Simulation summary

one Ne atom on free-standing monolayer 1T-HfS2 with one S vacancy in the upper face / RPBE-D3(0) on r2SCAN+rVV10 geometries (remark: r2SCAN+rVV10 missed its lab check on the few such cases measured) / adsorption energy (in its physisorption well on the upper side, negative if bound): -0.069 eV / adsorption energy (in its physisorption well on the way out below, negative if bound): -0.040 eV
AlMe2Cl adsorbed on hydroxylated bixbyite Y2O3(111), with 3.1 bridging OH per nm², coverage 0.52 × 10¹⁴ cm⁻², molecular state / r2SCAN+rVV10 (remark: not checked against measurements) / E$_{ads}$ (vs. ½ [AlMe2Cl]2): -2.66 eV